| Compound | Symmetry | System | Method | Result |
|---|---|---|---|---|
| PbGeSeTe | R3m | on the lattice of PbSnSeTe | GGA-PBEsol | nearest-neighbor distance averaged over all atoms 2.939 Å; ⟨d⟩ from the Ge site to its 6 NNs 3.005 Å |
| Hf3Ga5 | Pmmm | - | BLYP | computed band gap 0.00 eV |